Computed values

crystal  space group  case  method  volume [Å³ per atom]
HfZr3O8  C222  -  SevenNet-l3i5 (machine-learned potential)  14.7
NbZr3O8  P-4m2  -3% equibiaxial strain in (001)  PET-OMAD-S (machine-learned potential)  10.4